Calculations on ScWN3 [Pm] with RPA@r2SCAN (remark: doubtful: it includes the strain energy of another functional's geometry) yield a formation enthalpy of -0.92 eV per atom.
With LAK, we obtain for Ir2TaZr5 [P-4m2, No. 115] (remark: doubtful: it includes the strain energy of another functional's geometry) a formation enthalpy of -0.43 eV per atom.
Calculations on Ag2In2Se5TeZn2 [P1, No. 1] with r2SCAN+D4+SOC (remark: doubtful: it includes the strain energy of another functional's geometry) yield a formation enthalpy of -0.56 eV per atom.
With optB86b-vdW, we obtain for ThCr2Si2-type BaRh2As2 [I4/mmm] a formation enthalpy of -0.82 eV per atom.
With r2SCAN+D3(BJ), we obtain for LiN9Na2 [C2/m, No. 12] a formation enthalpy of -0.17 eV per atom.
Calculations on CdSnSe2 [P4/mmm] with SCAN yield a formation enthalpy of -0.45 eV per atom.
Calculations on O6ScV3 [R3, No. 146] with HSE06 yield a formation enthalpy of -3.00 eV per atom.
With PET-OMat-S (machine-learned potential), we obtain for MoNb3W4 [P4/mmm, No. 123] a formation enthalpy of -0.03 eV per atom.